Crystal  System  Theory  Remark  Result
Si  Zn$_\text{Si}$–Ni$_\text{i}$, charge -1, spin 1/2, about Cs symmetry, nucleus: Si with 4 Si at 2.36 Å, 8.01 Å from the atom with the most spin, mean of 2 alike  HSE06 hybrid DFT  the isotropic part lacks core polarization  A$_{iso}$(²⁹Si) -7.99 MHz; axial component b of the ²⁹Si hyperfine tensor (A∥ = a + 2b) -1.33 MHz
α-Al$_{2}$O$_{3}$  Rh$_\text{i}$ defect, lowest-energy configuration for each charge state  r2SCAN meta-GGA  the supercell may bias an open shell's anisotropy; not checked against measurements  strain derivative of the defect formation energy, dE_f/dε, for biaxial tension in the (001) plane, q = +2, E$_{F}$ at the VBM -164 meV/%; lowest slope of formation energy vs. tensile strain among defect orientations, uniaxial stress along [100], charge +2, Fermi level at the valence band maximum -85 meV/%; max ∂E$_{form}$/∂ε for [100] uniaxial stress, tension positive, maximum taken over orientations, charge state q = +2, ε$_{F}$ = VBM -43 meV/%